Crystal, Space group, Functional, Result
Ge2Bi2O5, "P-3m1, no. 164", r2SCAN+rVV10, density of states within about 0.2 eV of the Fermi level 0.104 states/eV per atom
AgPd5Al4, "P4/mmm, no. 123", r²SCAN, density of states within about 0.2 eV of the Fermi level 0.308 states/eV per atom
YZnNiGe2, I-4m2, HSE06, density of states within about 0.2 eV of the Fermi level 0.176 states/eV per atom
Mg2NiAg, "Fm-3m, no. 225", r2SCAN+rVV10, "density of states within about 0.2 eV of the Fermi level 0.419 states/eV per atom; mean Fermi velocity 8.165 10⁵ m/s; Drude plasma energy (mean over directions) 7.125 eV; resistivity times mean free path, ρλ (mean over directions) 8.531 10⁻¹⁶ Ω m²"